Computed values

Formula, Space group, System, Functional, Remark, Result
Ti(CH3) adsorbed on Si-terminated C54-TiSi2(111), -, -, rev-vdW-DF2, -, "shortest Ti-Si distance (adsorbate Ti, surface Si) 2.59 Å; shortest bond from adsorbate Ti to surface Ti 2.67 Å; length of the Ti–C bond in the adsorbed state 2.08 Å; length of the C–H bond in the adsorbed state 1.10 Å"
H2O2-mediated Al–O bond scission in the Al2O3 model cluster AlF2(H2O)-OAl(OH)2(H2O) in water without cleavage of the etchant's O–O bond, -, "3 additional explicit water molecules, 1 M etchant, pathway in which the metal first binds the incoming group", ωB97M-V/SMD//B3LYP-D4, "this method missed its lab check; includes the metal's uptake of water; the metal may hold too few waters; forms with a further bridge, which can be much lower, were left out", "ΔG(separated reactants → reactant complex) at 25 °C -12.6 kJ/mol; Gibbs free energy change at 25 °C from the separated reactants to transition state 1 (Al-O bond-forming step) -4.0 kJ/mol; relative free energy ΔG of IM1 at 25 °C (bond still intact, new ligand other than water at the metal centre, separated reactants taken as zero) -8.6 kJ/mol; Gibbs free energy of TS2 (2 H transfers) relative to the separated reactants at 25 °C 7.9 kJ/mol; ΔG(IM2) relative to isolated reactants (bond unbroken, new metal-bound group other than H₂O, T = 25 °C) 3.6 kJ/mol; TS3 free energy vs. free reactants (Al-O bond rupture, 25 °C) 40.7 kJ/mol"
InGaZnO4, P2/m, "aluminum–oxygen defect pair (Al_Ga–O_i), Ga and Zn ordered in rows, charge +2, C1 symmetry, local vibrational mode: the highest of 5", r2SCAN meta-GGA, "its lab check passed, but had no case like this", harmonic ¹⁶O → ¹⁸O isotope shift for the defect O atom -29.6 cm⁻¹; harmonic ¹⁶O → ¹⁸O isotope shift for an O atom 1.44 Å from the defect O atom -13.4 cm⁻¹
Y_Zr + V_O complex at the (100)-plane 180° domain wall in Pca2₁ orthorhombic ZrO2, -, "tetragonal order retained and polar layers in registry across the DW, defect charge +1, sites (0, 0, 0) and (0.25, -0.25, 0.25) of the nonpolar reference cell, O site coordination 3, 1 pair/51 Å² of DW, DW propagation by intra-tetrahedral O displacement", PBEsol on r2SCAN+rVV10 geometries, not checked against measurements; depends on the cell's width, activation energy for motion of an equal area of pristine domain wall 0.198 eV
"Si(100)-(2×1), with one F on each dimer atom", -, "C atom (in C2H6Al; bonded to 3 H and Al; one of 2 alike) of reacted AlMe3 (split into C2H6AlF (with F from the slab, on F) and CH3 (on Si)), coverage 0.85 per nm²", PBEsol ΔSCF on r2SCAN+rVV10 geometries, not checked against measurements; other products may be lower, C 1s XPS chemical shift vs. gas-phase Al(CH3)3 (its C bonded to 3 H and Al) -0.57 eV
di-sec-butylamine adsorbed on α-cristobalite SiO2(101) with 4.9 single silanols per nm², -, "coverage 0.61 per nm², intact", RPBE-D3//r2SCAN+rVV10, the same calculation in r2SCAN+rVV10 missed its lab check, binding energy to the surface (negative if bound) -1.07 eV
cleavage of the Si–N bond of the silicon nitride cluster model Si(NHSiH3)F2-NHSiH3 by HF in aqueous solution, -, "3 additional explicit H₂O, etchant at 1 mol L⁻¹, alternative pathway (associative) rather than the lowest found", r2SCAN-D4/SMD//B3LYP-D4, this method missed its lab check; ωB97M-V's Si-N barriers are far below those from measured etch rates, "ΔG‡(25 °C, largest rise from reactants or any earlier minimum) 33.5 kJ/mol"
product complex of the gas-phase reaction HfCp2Cl2 + Si(NH2)3 → HfCp2Cl + SiCl(NH2)3, -, "doublet; second reactant: a molecular model of a K centre, which is a threefold Si with an unpaired electron; surface modeled: silicon nitride", PW6B95-D3(BJ)//ωB97X-D3(BJ), not checked against measurements; strong spin-orbit coupling is left out, ΔH_298 with respect to the isolated reactants -98.7 kJ/mol
H2PO4⁻ attack on cluster-modeled low-k organosilicate (Si(CH3)3-OSiH3) in water with Si-O bond rupture, -, "with 3 extra water molecules treated explicitly, 1 mol L⁻¹ etchant, direct pathway involving no adduct", r2SCAN-D4/SMD//B3LYP-D4, this method missed its lab check, "ΔG‡(25 °C, largest rise from reactants or any earlier minimum) 114.4 kJ/mol; log10 of the per-bond transition state theory rate in s⁻¹ at 25 °C in 1 M etchant -7.2"
carbon substituting for silicon with added hydrogen close to the interface of SiO2 with the (0001) and (000-1) faces of 4H-SiC, -, "at a depth of 0.8 Å in 4H-SiC, measured from interface 1 between its Si face (0001) and SiO2", HISS, one site in one model; shallow levels aren't counted; the passivant doesn't stay bonded at the defect; includes a wider rearrangement of the stack; its depth differs with its charge, stable charge state at the VBM of 4H-SiC 3 e; stable defect charge in the n-type limit (EF = E_CBM) of 4H-SiC -1 e
electron-induced ion-pair dissociation of gaseous MnI(CO)5 into CO⁺ and MnI(CO)4⁻, -, -, B2GP-PLYP-D3(BJ)//ωB97X-D3(BJ), not checked against measurements; spin-contaminated, thermodynamic threshold (T = 0 K) 13.34 eV
"Al,Gd-codoped t-Hf0.5Zr0.5O2 (P42/nmc) with 6.25% Al and 6.25% Gd on the cation sublattice and 3.12% of O sites vacant for charge compensation", -, "zero external stress, random alloy modelled by one Hf14Zr14Al2Gd2O62 SQS", DFT (PBEsol), "not checked against measurements; the tetragonal cell is distorted, and is tetragonal only on average", "pseudocubic lattice parameter, shortest axis 5.088 Å; bpc (apc ≤ bpc ≤ cpc) 5.093 Å; longest cell edge in the pseudocubic setting 5.144 Å"
gaseous SnCl4(PMe3), -, name: tetrachloro(trimethylphosphine)tin, ωB97X-D3(BJ), -, widest Cl–Sn–P angle 180 degrees
H/Ge(001)-(2×1), -, "band of the antisymmetric Ge-H stretch of GeH2 bonded to two Ge (2 modes per cell) at the reacting site before the step H* + H* → H2(g) (with both atoms from the first of two neighbouring top atoms that aren't dimerised (GeH-H and GeH-H); each site atom also has an outer H), A_cell = 2.6 nm²", rev-vdW-DF2, -, mean harmonic wavenumber weighted by IR intensity 2012 cm⁻¹
isolated neutral Co–Sr diatomic system, -, "lowest state found, head-on (180° c.m. scattering), c.m. energies", scalar-relativistic PBE0, not checked against measurements, classical turning point at 1000 eV 0.587 Å; classical turning point at 3000 eV 0.4074 Å
the aqueous equilibrium [Fe(C2H3N3)(H2O)5]³⁺ + C2H3N3 ⇌ [Fe(C2H3N3)2(H2O)4]³⁺ + H2O, -, "ligand, in any protonation state: 1,2,4-triazole", r2SCAN-D4/SMD//B3LYP-D4 with 12 explicit outer waters, the same calculation in ωB97M-V/SMD missed its lab check; the method's mean absolute error on like measurements is 1.9 log units, base-10 logarithm of the binding constant K at 25 °C -0.6